HSE06 ΔSCF run on HfO2/SiO2 (IL)/Si(001), O atom (bonded to 3 Hf at 2.05 to 2.08 Å; 1.4 Å from the defect's centre; 2.6 Å into the amorphous HfO2 from the SiO2/HfO2 interface nearest the channel's upper face) at an O vacancy (charge 0; 1.6 Å into the amorphous HfO2 from the SiO2/HfO2 interface nearest the channel's upper face) in a stack (remark: atoms' shifts narrowly missed their lab check; one small model of the interface; atoms move off their sites; the defect has rebonded away from its first site) finished: core-level O 1s binding-energy shift (relative to the same atom without the defect) = -0.02 eV
r²SCAN ΔSCF on HSE06 geometries run on Si4O5N2 on (001) silicon, O atom (bonded to 2 Si at 1.61 to 1.68 Å with an angle of 119°; 3.2 Å from the defect's centre; 0.6 Å into the Si from the interface) at a Si dangling bond (backed by three Si, a model of the Pb1 centre) with P in place of the Si (charge 0; 0.9 Å into the Si from the interface) in a stack (remark: atoms' shifts narrowly missed their lab check; one small model of the interface; includes this model's interface dipole) finished: core-level O 1s binding-energy shift (relative to the mean line inside the amorphous Si4O5N2 without the defect) = -1.33 eV